First-principles data

According to GGA-PBEsol, a (100)-oriented Sc5InN6 surface (space group C2/m, no. 12) (4.8 Å film) has a surface energy σ of 3.14 J/m^2.

At the LDA level, a (111)-oriented fcc copper surface (12.4 Å film) (remark: doubtful: it includes the strain energy of another functional's geometry) shows a surface energy σ of 1.76 J/m^2. Experimentally, Cu (Fm-3m) has a mean surface energy of 1.725 J/m² (crystal-vapour).

According to GGA-PBE, a (110)-oriented LuTiN2 surface (space group P4/mmm, no. 123) (6.7 Å film) has a surface energy σ of 0.95 J/m^2.

At the MACE-MPA-0 (machine-learned potential) level, a (110)-oriented rubidium auride surface (space group Pm-3m, no. 221) (17.8 Å film) shows a surface energy σ of 0.17 J/m^2.